Computed values

IrF⁻ + Cl dissociation channel of electron attachment to an isolated IrFCl molecule; CCSD(T)//ωB97X-D3(BJ) (remark: not checked against measurements); Eth (thermochemical, 0 K): 2.21 eV
BN (space group F-43m), In on B's site, neutral; r²SCAN + T-matrix and Boltzmann transport (remark: this method missed its lab check); lattice thermal conductivity (LTC) with 1 × 10^17 defects/cm^3 at T = 300 K: 808 W m⁻¹ K⁻¹; lattice component of the thermal conductivity at 300 K with 1 × 10¹⁸ defects per cm³: 774 W m⁻¹ K⁻¹; phonon contribution to the thermal conductivity at 300 K with 1 × 10¹⁹ defects per cm³: 633 W m⁻¹ K⁻¹; lattice thermal conductivity κL (300 K, 1e20 defects/cm³): 297 W m⁻¹ K⁻¹; κL at 300 K with 1 × 10²¹ defects/cm³: 75.7 W m⁻¹ K⁻¹
wurtzite GaN with Mg on 25% of the cation sites and Ti on 25% of the cation sites, stress-free, one quasi-random Ga24Mg12Ti12N48 cell, single domain; HSE06 (remark: not checked against measurements); piezoelectric stress coefficient e33: 1.28 C m⁻²; piezoelectric stress coefficient e31: -0.39 C m⁻²; piezoelectric stress coefficient e15: -0.18 C m⁻²; effective thin-film piezoelectric coefficient e31,f: -0.97 C m⁻²
reaction Al(N(CH3)2)3Cl* → Al(N(CH3)2)2Cl* + N(CH3)2* on Al-terminated θ-CuAl2(001); harmonic transition-state theory on optB88-vdW//rev-vdW-DF2 (remark: the same calculation in rev-vdW-DF2 missed its lab check on barriers); base-10 logarithm of the forward reaction rate constant in s⁻¹ at 200 °C: 7.1; base-10 logarithm of the forward reaction rate constant in s⁻¹ at 300 °C: 8.1; base-10 logarithm of the forward reaction rate constant in s⁻¹ at 400 °C: 8.7; log10 kb (s⁻¹ per site, unit coverages) at 300 °C: 6.3
gas-phase reaction Ru(C2H5)Cp(CO) + SiF(OH)(OSiH3)2 → RuH(OSiF(OSiH3)2)(C2H5)Cp(CO), second reactant: a molecular model of a silanol beside a fluoride; surface modeled: silica; ωB97M-V//ωB97X-D3(BJ) (remark: not checked against measurements); activation enthalpy at 298 K relative to the separated reactants on the singlet surface: 64.6 kJ/mol
gaseous LiCl, name: lithium chloride; ωB97X-D3(BJ); zero-point energy: 0.041 eV; harmonic frequency ωe: 659 cm⁻¹
bixbyite In2O3 (space group Ia-3), vacancy of In next to a vacancy of O, charge 0, spin 1/2, on the In site with 6 O at a mean 2.19 Å, about C1 symmetry, nucleus: O with 4 In at 2.18 to 2.24 Å, 2.66 Å from the atom with the most spin; r²SCAN on HSE06 geometries (remark: this charge is never the stable one); ¹⁷O quadrupolar coupling constant CQ: -0.92 MHz; Voronoi spin population of the atom: 0.083 electrons
H–Si(100)(2×1) with one Si–H bond per dimer atom, band of the rock of CH3 bonded to C (mixed with the C-C stretch of CH3 bonded to C; N-C stretch of CH3 bonded to N; the 3rd highest in wavenumber of 4 such; one mode per cell) at the reacting site after the step Si-H* + Hf(NEtMe)4 → Si-Hf(NEtMe)3* + HNEtMe, 1.2 nm² cell; r²SCAN+rVV10 (remark: the product may have lower forms); contribution of the assigned motion to the band: 20 %
monoclinic ZrO2, osmium substituting for zirconium (Os_Zr), net spin 2 μB at charge 0 and 1 μB at charge -1; HSE06 (remark: such values missed their lab check); spectral width of the emission at T = 0 K (e⁻ capture, initial q = 0): 0.52 eV
3-layer MoSe2 with AbA CaC AbA stacking, sites lettered from the bottom, anions in capitals; LDA (remark: not checked against measurements); van der Waals gap between the facing atomic planes of layers 1 and 2 from the bottom: 3.043 Å; van der Waals gap between the facing atomic planes of layers 2 and 3 from the bottom: 3.043 Å
rutile TiO2/ZrO2 (110) superlattice, 2 and 1 cation planes in turn, stress-free, space group P-1, the ideal rutile cell's axes a ≤ b, single domain at 0 K and fixed strain; r²SCAN+rVV10 with PBEsol's Born charges and ε∞ (remark: this method missed its lab check; the rutile cell can't hold a distortion that may lower it; undoped rutile TiO2 comes out much too soft); out-of-plane dielectric constant between fields of ±1 MV/cm: 72.9; out-of-plane ΔP at E = 1 MV/cm: 6.37 μC cm⁻²; energy storage density at 1 MV/cm perpendicular to the layers: 3.15 J/cm³
rock-salt MgO, nickel substituting for magnesium (Ni_Mg), neutral, 2 unpaired electrons, 1e20 defects/cm³; PBEsol (partly with r²SCAN force constants) + T-matrix and Boltzmann transport (remark: the same calculation in r2SCAN missed its lab check; leaves out scattering by the defect's spin or reorientation); lattice thermal conductivity at 300 K with defect scattering from the mass difference only: 46.8 W m⁻¹ K⁻¹; LTC at 300 K with the defect modelled solely by changes in interatomic force constants: 52.7 W m⁻¹ K⁻¹